Computed values

| Compound | Symmetry | Case | Method | Result |
|---|---|---|---|---|
| ZrPb2S5Se | P3m1 | using the ZrSn2S5Se cell parameters | HSE06+D3(BJ) | computed band gap 0.4 eV |
| MgIn2SiO6 | R-3 | - | DFT-PBEsol | static dielectric constant 22 |
| Sc4La3BiO12 | P1 | -1% biaxial strain parallel to (001) | DFT-r2SCAN | static dielectric constant 45 |
| GeSiO4 | Cmmm | - | r²SCAN+D3(BJ) | static dielectric constant 11 |